We ran PBEsol on CrB-type YSi (No. 63) (uniaxial strain ε = +0.8% along [100]) and found that its cell volume per atom is 21.1 A^3/atom.